DFT results

Within HSE06, GeHf3O8 (P2, #3) is found to have a calculated energy gap of 5.32 eV.

Within r²SCAN+SOC, HfPo (001) (Fm-3m, #225) (11.9 Å film) is found to have a vacuum work function of 3.44 eV.

Within PBEsol+D3, Cd3HgS5Zn (11-20) (R3m, #160) (8.1 Å film) (remark: doubtful: it includes the strain energy of another functional's geometry) is found to have a surface energy γ of 0.61 J m⁻².

A bismuth atom occupying a titanium lattice site (Bi_Ti) (site 2 of 5) in Al2N6Ti5V3 (P3m1, #156) (20% Bi) was studied in PBEsol, where its density of states within about 0.4 eV of the Fermi energy equals 0.431 states/eV per atom.

Hg3S2Te (Cc, #9) was studied in PET-OMAD-S (machine-learned potential), where its B_0 equals 50 GPa.

A platinum atom occupying a nickel lattice site (Pt_Ni) (site 3 of 3) in CoFe6Ni3 (P4mm, #99) (16.7% Pt) was studied in r²SCAN+rVV10, where its density of states within about 0.4 eV of the Fermi energy equals 0.741 states/eV per atom, its spin polarization near E_F equals -62.76 %, its net magnetic moment of the simulation cell (spin only) equals 41.5 Bohr magnetons and its max. atomic spin moment m_s equals 3.023 Bohr magnetons.

CuNb2Ti (110) (P4mm, #99) (9.2 Å film) was studied in PBEsol, where its vacuum work function equals 4.47 eV.

Au5Pt4 (110) (I4/mmm, #139) (18.1 Å film) was studied in r²SCAN, where its density of states within about 0.2 eV of the Fermi energy equals 0.730 states/eV per atom.

Within PBEsol, the (11-20) surface of RuRh3Co2 (P3m1) (5.3 Å film) is found to have a magnetic moment of 0.66 μB per atom.

A 2D sheet of o-silicon diphosphide (Pnma, #62) (2 layers) was studied in rVV10, where its cleavage energy equals 0.41 J m⁻².

Pb substituting for Bi in BaPd4Bi2 (P42/mnm) (1 in 8) was studied in r²SCAN, where its a-axis lattice constant equals 8.625 Å, its c equals 4.206 Å, its average distance from the dopant site to its 6 nearest neighbors equals 2.799 Å and its per-atom volume change ΔV/V_0 equals -0.281 %.

Within HSE06, AgHfInS3 (010) (Cmcm, #63) (22.5 Å film) is found to have a calculated minimum vertical band gap of 1.046 eV.